Computed values

ferroelectric orthorhombic hafnium oxide, interstitial hydrogen atom paired with a scandium substitutional on hafnium, charge -1, spin 1/2, about C1 symmetry, nucleus: Hf with 7 O at 2.05 to 2.30 Å and 1 H at 2.32 Å, 2.32 Å from the atom with the most spin | PBEsol on HSE06 geometries (remark: this charge is never the stable one; the electron may be partly the host's own) | integrated spin magnetization in the atom's Voronoi volume: 0.098 electrons